AlN (wurtzite), Ca content 16.7% and Ta content 8.33% of cation sites, stress-free, one quasi-random Al36Ca8Ta4N48 cell, single domain / DFT-HSE06 (remark: the same calculation in r2SCAN+rVV10 missed its lab check) / piezoelectric constant d33 10.1 pm/V / piezoelectric constant d31 -4.0 pm/V / piezoelectric constant d15 -4.4 pm/V / piezoelectric constant d33,f of a clamped film (along c) 6.50 pm/V
reaction [Al(H2O)6]³⁺ + C2O4²⁻ ⇌ [Al(C2O4)(H2O)4]⁺ + 2 H2O in aqueous solution, ligand, in any protonation state: oxalate / DLPNO-CCSD(T)/CBS//B3LYP-D4 plus ωB97M-V/SMD solvation with no outer waters (remark: the same calculation in ωB97M-V/SMD missed its lab check; the method's mean absolute error on like measurements is 9.5 log units) / log10 of the binding constant at 25 °C 25.6
cubic Lu4NiGa12 intermetallic (No. 229), r2SCAN structure / DFT-r2SCAN / product ρλ of resistivity and mean free path (constant mean free path) 31.6 ×10⁻¹⁶ Ω m²
reaction Ti(Cp)* → Ti* + (Cp)* on Si-terminated C49-TiSi2(021) (axes a < c < b) / RPBE//rev-vdW-DF2 (remark: this method puts whole depositions too far uphill) / reaction energy (each species adsorbed separately) 2.16 eV
reaction IrH(PF3)4(g) + 5 Al(CH3)3(g) + 13 H2(g) → IrAl(s) + 4 AlF3(g) + 15 CH4(g) + 4 PH3(g) / RPBE//rev-vdW-DF2 (remark: this method missed its lab check, putting depositions too far uphill) / electronic reaction energy -20.63 eV / reaction free energy with each gas at 1 bar (200 °C) -21.57 eV / reaction free energy with each gas at 1 bar (300 °C) -22.02 eV / reaction free energy with each gas at 1 bar (400 °C) -22.39 eV
a-InGaZnO (In:Ga:Zn = 2:1:2), O atom (bonded to 2 In and 1 Ga; 3.22 Å from the defect) at an O vacancy holding two H (charge +2; as one H on metal and a hydroxyl; the missing O was bonded to 2 In, 1 Ga and 1 Zn; nearest metals Zn at 1.9 Å, In at 2.2 Å, Ga at 2.4 Å, In at 2.6 Å and Zn at 3.2 Å) / LAK on r²SCAN geometries (remark: such values missed their lab check; a learned potential made the glass) / quadrupole coupling C_Q of ¹⁷O 4.90 MHz
amorphous In-Ga-O with In:Ga = 1:2, Ga atom (bonded to 5 O at 1.86 to 2.08 Å), defect-free, quenched sample 2 / DFT-r2SCAN (remark: such values missed their lab check; a learned potential made the glass) / quadrupole coupling C_Q of ⁷¹Ga -15.5 MHz / field-gradient asymmetry η 0.84
rhombohedral lanthanum aluminate (No. 167), C_i, in the lowest form on its migration path / DFT-HSE06 (remark: rough, as the host's stress is far from linear; a rival form or path lies close; depends on the cell's size; not checked against measurements) / lowest principal value of the elastic dipole (positive if it expands the crystal) (charge +4, Fermi level at the valence band top) 14.9 eV / middle principal value of the elastic dipole (positive if it expands the crystal) (charge +4, Fermi level at the valence band top) 24.7 eV / highest principal value of the elastic dipole (positive if it expands the crystal) (charge +4, Fermi level at the valence band top) 42.9 eV